At the ωB97X-D3(BJ) level, gaseous ZrS (name: zirconium monosulfide) (remark: a ground state's spin is unsure) shows a Zr-S distance of 2.151 Å.